Calculated properties

We ran transition-state theory on r²SCAN+rVV10 on an individual Ir ad-atom on Ir(111) whose topmost layer has one in four atoms replaced by Pd (remark: not checked against measurements; the added element's arrangement is assumed) and found that its single-path hopping rate in the most favourable direction at 25 °C is 9.3e-10 s⁻¹, its single-path hopping rate in the most favourable direction at 100 °C is 2e-05 s⁻¹, its single-path hopping rate in the most favourable direction at 250 °C is 1.7 s⁻¹ and its single-path hopping rate in the most favourable direction at 400 °C is 910 s⁻¹.
When a Ga atom (bonded to 5 O at 1.82 to 2.17 Å) in amorphous GaZnO_x (Ga/Zn = 5/1) (defect-free quenched configuration #1) is calculated with DFT (r2SCAN) (remark: such values missed their lab check; a learned potential made the glass), the NQCC C_Q for Ga-71 is -17.5 MHz and the asymmetry parameter η of the electric field gradient tensor is 0.81.
We ran r²SCAN on r²SCAN+rVV10 geometries on a Se atom (bonded to 3 Ru of the surface) of reacted H2Se (split into Se (on Ru) and 2 × H (on Ru)) on bare Ru(0001) (coverage 0.99 per nm²) (remark: other products may be lower) and found that its Q_Bader of Se (ground state) is -0.28 e, its Bader charge on Se in the core-hole state, including the charge of the hole is -0.29 e and its extra electrons in the adsorbate's Bader volumes with the core hole relative to the ground state (overestimate of charge transfer) is 1.01.
We ran optB88-vdW//r²SCAN+rVV10 on tricarbonyl(trimethylenemethane)ruthenium adsorbed on a full inhibitor layer of ethanethiol (bound by EtSH → C2H5S* + ½ H2; 5.0 per nm²) on pristine TiN(100) (1.78 nm² of surface per supercell) (remark: not checked against measurements; its electronic state is in doubt) and found that its molecular adsorption energy (negative if bound) is -0.53 eV.
We ran transition-state theory on ωB97M-V//r²SCAN+rVV10 on the reaction C6H6O3P* + H* → C6H6 + HO3P* at a full inhibitor layer of phenylphosphonic acid (bound by PhPO3H2 + OH* → PC6H6O3* + H2O; 3.6 per nm²) on amorphous Al2O3 with 7.2 OH per nm² (1.11 nm² cell) (remark: r2SCAN+rVV10 missed its lab check on layers' densities and losses; a higher saddle may lie on the way; one patch of a glass that a learned potential made; the slab has a lower form) and found that its Arrhenius E_a,fwd at 250 °C is 2.82 eV, its log10(k_f/s⁻¹) at 250 °C is -14.0 and its log10 of the back-reaction rate constant in s⁻¹ at 250 °C is -18.9.
When an O vacancy (charge +1; the missing O was bonded to 1 In and 2 Ga; nearest metals Ga at 1.8 Å, In at 2.0 Å, Ga at 2.2 Å, Zn at 3.4 Å and In at 3.6 Å) in amorphous In-Ga-Zn oxide (In:Ga:Zn = 2:1:1) is calculated with DFT (r2SCAN) (remark: not checked against measurements; a learned potential made the glass; this form is never the stable one in HSE06), the square root of the second central moment of the full EPR spectrum due to In, Ga and H hyperfine interactions is 107.3 mT, the overall ESR hyperfine broadening from In, Ga and H nuclei (standard deviation σ, single dominant nucleus excluded) is 71.1 mT and the unpaired-spin participation ratio relative to the cell size (about 170 atoms) is 0.045.
We ran r²SCAN ΔSCF on r²SCAN+rVV10 geometries on an O atom (bonded to O and 2 Hf of the surface) of adsorbed atomic O on amorphous HfO2 with 6.7 OH per nm² (coverage 0.84 per nm²) (remark: its lab check passed, but had no case like this; one small patch, and a learned potential made the glass; a bond of the surface opens) and found that its initial-state contribution to the O 1s core-level shift relative to the substrate peak is 1.83 eV.
When the gas-phase dissociative ionization e⁻ + Y(MeCp) → Y⁺ + MeCp + 2 e⁻ is calculated with B2GP-PLYP-D3(BJ)//ωB97X-D3(BJ) (remark: not checked against measurements; a ground state's spin is unsure), the thermochemical onset at 0 K is 10.28 eV.